Simulation summary

At the optB88-vdW//r2SCAN+rVV10 level, the reaction Hf(MeCp)2Me(OMe) → C14H19HfO* + H* (by C-H scission; Hf(MeCp)2Me(OMe) = methoxo(methyl)bis(methylcyclopentadienyl)hafnium) at a full inhibitor layer of ethanol (bound by EtOH → C2H5O* + ½ H2; 5.7 per nm²), less one molecule per cell, on clean (0001) facet of Ru (simulation cell cross-section 1.57 nm²) (remark: not checked against measurements; the inhibitors move aside, over an unknown barrier) shows a ΔE_rxn (separated reactants → adsorbed products) of -0.36 eV.

According to RPBE//rev-vdW-DF2, the reaction Mo((CH3)3CN)2Cl2* → Mo(CH3C(CH2)(CH3)N)((CH3)3CN)Cl2* + H* on Mo(110) precovered with 6.8 N per nm² (1.75 nm² cell) (remark: this method puts whole depositions too far uphill; the surface itself rearranges; the layer rearranges into a higher form than its reference, and a lower one may exist; it may split as it lands) has a reaction energy at infinite separation of the adsorbed species of -0.05 eV.